DFT results

Calculations on NiLi$_3$Si (R3m, No. 160) with DFT (PBEsol) yield a computed band gap of 0.0 eV. Calculations on TlPb2Se2Cl (I4/mmm) with DFT (r2SCAN) yield a computed smallest direct band-gap energy E$_g$,dir of 1.41 eV. With DFT (r2SCAN), we obtain for Ca2AgAuSb2 (Pmc21) a total magnetic moment per atom of 0.0 μ_B/atom. With DFT (r2SCAN), we obtain for CeCa$_2$Si$_5$ (Amm2, No. 38) a formation energy per atom of -0.5 eV atom⁻¹. Calculations on CsMgF3 (Pm-3m) with r2SCAN+rVV10 yield a volume per atom of 15 Å3/atom. With DFT (r2SCAN), we obtain for Ba3Mg26P6 (P4/mmm) a total magnetic moment per atom of 0.0 μ_B/atom. Calculations on LaCoSiH (P4/nmm) with anisotropic Eliashberg theory in PBEsol yield a superconducting critical temperature T$_c$ (anisotropic Migdal–Eliashberg) of 0.6 K. With r2SCAN+rVV10, we obtain for In$_2$(C$_2$O$_4$)(SeO$_3$)$_2$·4H$_2$O (P$\bar{1}$, No. 2) a D$_{calc}$ of 3.63 g/cm³, a decomposition energy (negative if stable) of 37 meV atom⁻¹ and an E$_{coh}$ of 4.24 eV atom⁻¹. With hybrid DFT (HSE06), we obtain for AlRbO$_2$ (Fd$\bar{3}$m, No. 227) a computed smallest direct band-gap energy E$_g$,dir of 5.07 eV, a D$_{calc}$ of 3.70 g/cm³ and a decomposition energy (negative if stable) of 19 meV atom⁻¹. Calculations on Ni$_2$MgCe$_2$ (P4/mbm, No. 127) with DFT (r2SCAN) (remark: the magnetic order is undecided) yield a total magnetic moment per atom of 0.2 μ_B/atom. Calculations on Ba$_2$B$_3$S$_6$Br (R32, No. 155) with hybrid DFT (HSE06) yield a volume per atom of 29 Å3/atom. With DFT (r2SCAN), we obtain for In$_3$O$_6$B (R3, No. 146) a volume per atom of 12 Å3/atom.